Calculated properties

| compound | symmetry | case | method | remark | surface formation energy [J/m^2] |
|---|---|---|---|---|---|
| (100)-oriented tetragonal Ag3In surface | I4/mmm, tetragonal | 4.2 Å film | PBE | - | 0.71 |
| (010)-oriented monoclinic GaCsSe3 surface | P21/c, monoclinic | 19.2 Å film | LDA | doubtful: it includes the strain energy of another functional's geometry | 0.17 |
| OsSe2 | Pa-3 | (001) surface, 5.9 Å film | PBE | doubtful: it includes the strain energy of another functional's geometry | 1.08 |
| wurtzite GaN | P63mc | (10-10) surface, 5.5 Å film | PET-OMAD-S (machine-learned potential) | - | 1.58 |
| (100)-oriented tetragonal CoAgSrAs2 surface | P4/nmm, tetragonal | 8.7 Å film | PET-OMat-S (machine-learned potential) | - | 0.73 |
| (11-20)-oriented rhombohedral NiPd surface | R-3m, rhombohedral | 9.3 Å film | SevenNet-0 (machine-learned potential) | - | 1.59 |
| Mg3P2 | P-3m1 | (11-20) surface, 10.3 Å film | PBE | doubtful: it includes the strain energy of another functional's geometry | 0.86 |
| (010)-oriented monoclinic RhIr3 surface | C2/m, monoclinic | 5.4 Å film | PET-OMAD-S (machine-learned potential) | - | 3.22 |
| (11-20)-oriented rhombohedral AlLaO3 surface | R-3c, rhombohedral | 8.0 Å film | PBE+D3 | doubtful: it includes the strain energy of another functional's geometry | 1.65 |
| (001)-oriented B11 AgZr surface | P4/nmm, tetragonal | 19.6 Å film | rev-vdW-DF2 | doubtful: it includes the strain energy of another functional's geometry | 2.52 |
| (010)-oriented double perovskite TiLa2MgO6 surface | - | 5.6 Å film | PBEsol | - | 1.12 |
| (11-20)-oriented rhombohedral ordered Ga0.5Al0.5As surface | R3m, rhombohedral | 10.0 Å film | r2SCAN | - | 0.79 |
| (10-10)-oriented trigonal Hf2CN surface | P-3m1, trigonal | 5.4 Å film | LDA | - | 2.90 |
| (001)-oriented tetragonal CuMgO2 surface | I41/amd, tetragonal | 9.1 Å film | LDA | - | 0.62 |
| (001)-oriented tetragonal CoFe4 surface | I4/mmm, tetragonal | 7.1 Å film | r2SCAN+rVV10 | doubtful: it includes the strain energy of another functional's geometry | 2.99 |
| In2GaAlN4 | P3m1 | (11-20) surface, 5.1 Å film | PET-OMat-S (machine-learned potential) | - | 1.39 |
| (010)-oriented orthorhombic HfTi2CN2 surface | Imm2, orthorhombic | 6.5 Å film | PBEsol | - | 1.67 |
| (100)-oriented orthorhombic NiTiGe surface | Pnma, orthorhombic | 12.2 Å film | revTPSS | doubtful: it includes the strain energy of another functional's geometry | 2.82 |
| (10-10)-oriented wurtzite MgTe surface | P63mc, hexagonal | 11.9 Å film | PBEsol | - | 0.33 |
| (11-20)-oriented rhombohedral MgHgSeTe surface | R3m, rhombohedral | 11.2 Å film | PBE+D3(BJ) | doubtful: it includes the strain energy of another functional's geometry | 0.45 |
| NbSi2C3 | P3m1 | (11-20) surface, 7.9 Å film | MACE-MPA-0 (machine-learned potential) | - | 2.01 |
| (11-20)-oriented rhombohedral ZnGeN2 surface | R3m, rhombohedral | 4.8 Å film | BLYP | doubtful: it includes the strain energy of another functional's geometry | 1.15 |
| (11-20)-oriented rhombohedral ordered Cd0.5Zn0.5S surface | R3m, rhombohedral | 11.8 Å film | r2SCAN | - | 0.42 |
| (010)-oriented orthorhombic PdLi2O2 surface | Immm, orthorhombic | 7.6 Å film | r2SCAN | - | 0.74 |